Calculated properties

WC gives AgCsMgS$_{2}$ (Cmme) a CBM effective mass of 0.40 mₑ.
PBEsol predicts that Br$_{2}$Cl$_{4}$Cs$_{2}$Ge (I4/mmm) has a CBM effective mass of 0.50 mₑ.
PBEsol gives ordered Al$_{1.5}$In$_{0.5}$O$_{3}$ (C2/m) a CBM effective mass of 0.33 mₑ.
r2SCAN gives ClInSb$_{2}$Se$_{4}$ (P-1) a CBM effective mass of 0.28 mₑ.
r2SCAN predicts that ordered Mg$_{0.25}$Zn$_{0.75}$Se$_{0.25}$S$_{0.25}$Te$_{0.5}$ (C2) has a CBM effective mass of 0.15 mₑ.
PBEsol gives MgCd2Te2Se (P1) a CBM effective mass of 0.10 mₑ.
HISS gives a two-dimensional (2D) nanosheet of AgCNO (P2$_{1}$/m) (1 layer) a CBM effective mass of 0.57 mₑ.
vdW-DF3-opt2 predicts that As$_{4}$BeSn$_{2}$Zn (I-4) has a CBM effective mass of 0.03 mₑ.